Computed values

When a scandium–lithium defect pair (Sc_Hf–Li_i) in monoclinic HfO2 (charge +1, spin 1/2, about C1 symmetry, nucleus: O with 1 Li at 2.07 Å, 2 Hf at 2.08 to 2.16 Å and 1 Sc at 2.10 Å, 2.62 Å from the atom with the most spin) is calculated with hybrid DFT (HSE06), the ¹⁷O principal hyperfine coupling constant (smallest in magnitude) is -1.75 MHz, the oxygen-17 hyperfine interaction tensor eigenvalue with the middle absolute value is -2.07 MHz, the principal component of A(¹⁷O) with the largest absolute value is -43.5 MHz and the core spin-polarisation contribution to A_iso(¹⁷O) is 11.6 MHz.